With DFT (PBE), we obtain for a 2D sheet of ordered PtTe0.5S1.5 an electron affinity χ of 4.4 eV.

Calculations on a rhombohedral ordered In0.5Al0.5Sb(11-20) slab in R3m (9.1 Å film) with DFT-LDA yield an electron affinity χ of 4.0 eV.